crystal & space group & functional & result \\
\hline
Pt3Pb3Se5Te & P3m1 & r2SCAN meta-GGA & density 9.890 g/cm^3; nearest-neighbor distance averaged over all atoms 2.750 Å; unit cell dimension a 3.827 Å; c-axis length 22.89 Å; mean Pt-site bond distance (CN = 6) 2.617 Å \\
HgCu3S3Te & P3m1 & DFT (PBEsol) & density 6.294 g/cm^3; nearest-neighbor distance averaged over all atoms 2.283 Å; unit cell dimension a 3.767 Å; c-axis length 13.20 Å; mean Cu-site bond distance (CN = 4) 2.339 Å \\
CaRuN3 & Cmcm & r2SCAN meta-GGA & density 4.455 g/cm^3; nearest-neighbor distance averaged over all atoms 1.724 Å; unit cell dimension a 3.952 Å; unit-cell edge length b 11.91 Å; c-axis length 5.802 Å; mean Ru-site bond distance (CN = 4) 1.912 Å \\
HfZr2Ge2 & P3m1 & r2SCAN meta-GGA & density 7.483 g/cm^3; nearest-neighbor distance averaged over all atoms 2.641 Å; unit cell dimension a 3.765 Å; c-axis length 18.30 Å; mean Ge-site bond distance (CN = 6) 2.664 Å \\